Calculated properties

Q: What does r²SCAN+D3(BJ)-ATM give for a freestanding sheet of rhombohedral Li₂HfCl₆ in R3̄ (1 monolayer)?
A: The formation energy per atom is -2.1 eV per atom.

Q: What does BEEF-vdW give for hexagonal LaScCu₄ in P6/mmm?
A: The formation energy per atom is -0.2 eV per atom.

Q: What does SevenNet-0 (machine-learned potential) give for monoclinic IrCo₅ in Cm?
A: The formation energy per atom is 0.0 eV per atom.

Q: What does PBEsol+D3(BJ) give for orthorhombic ordered Ba₀.₇₅Ca₀.₂₅Te₀.₅Se₀.₅ in Cmmm (remark: doubtful: it includes the strain energy of another functional's geometry)?
A: The formation energy per atom is -1.8 eV per atom.

Q: What does r²SCAN+rVV10 give for a freestanding sheet of monoclinic SbSe in C2/m (1 monolayer) (remark: doubtful: it includes the strain energy of another functional's geometry)?
A: The formation energy per atom is -0.1 eV per atom.

Task: estimate the WC result for monoclinic Nb₄Ru in C2/m (remark: doubtful: it includes the strain energy of another functional's geometry).
Answer: formation energy per atom -0.1 eV per atom

Q: What does PET-OMat-S (machine-learned potential) give for monoclinic MgCd₂STeSe in C2/c?
A: The formation energy per atom is -0.6 eV per atom.

Task: estimate the r²SCAN result for tetragonal AgCuAl₂Te₄ in I4̄2m.
Answer: formation energy per atom -0.4 eV per atom

Q: What does r²SCAN+rVV10 give for orthorhombic Hf₃Pd₂NiGaAl₂ in Amm2?
A: The formation energy per atom is -0.7 eV per atom.

Task: estimate the LDA result for rhombohedral Co₃Ga₂Al₂ in R3̄m (remark: doubtful: it includes the strain energy of another functional's geometry).
Answer: formation energy per atom -0.4 eV per atom

Q: What does SevenNet-0 (machine-learned potential) give for UReB4 in Cmmm?
A: The formation energy per atom is -0.6 eV per atom.

Q: What does PBEsol give for tetragonal Ca₂Au₂Zn in P4/mbm?
A: The formation energy per atom is -0.6 eV per atom.